First-principles data

compound; space group; system; functional; remark; result
alpha-quartz SiO2; P3221; C on O's site next to interstitial H, charge +1, C1 symmetry, local vibrational mode: the only one, mainly a stretch of C-H; r2SCAN; -; "anharmonic fundamental frequency in the independent-mode approximation 3001 cm-1; anharmonic first-overtone frequency 5886 cm-1; anharmonic fundamental ν_01 after H → D isotopic substitution 2225 cm-1; frequency ratio r = ω_H/ω_D including anharmonicity 1.349; anharmonic frequency shift relative to the harmonic value -3.7 %"
the aqueous cleavage of the Si-O bond of Si(OSiH3)(OH)2-OSiH3 (a cluster model of SiO2) by HF with H3PO4; -; 3 further explicit waters, etchant at 1 mol/L, its parts already together, associative path; ωB97M-V/SMD//B3LYP-D4; this method missed its lab check; "ΔG‡ at 25 °C (maximum rise in G from the reactants or any prior minimum) 60.5 kJ/mol; common logarithm of the transition-state theory (TST) rate per bond per second with 1 molar pre-associated etchant at 25 °C 2.2"
Si(100) (2×1) reconstructed surface with every dimer atom capped by one H; -; reaction Si-H* + Si2Cl6 → Si-Cl* + SiH(SiCl3)Cl2, cell footprint 1.18 nm²; ωB97M-V//r2SCAN+rVV10; r2SCAN+rVV10 missed its lab check on barriers; "ΔE‡ (from the adsorbed state) 1.70 eV; E_TS relative to the separated reactants 1.05 eV"
MoSi₂; I4/mmm; vacancy-mediated migration of sodium, occupying the Si lattice site, associated with a missing Si atom; r2SCAN; "not checked against measurements; activation energies built on it missed their lab check"; "barrier to migration parallel to the (001) plane 1.05 eV; upper limit on the migration energy for diffusion in all three dimensions 1.86 eV; highest transition-state energy among the impurity hops, referenced to the ground-state impurity–vacancy complex 0.24 eV"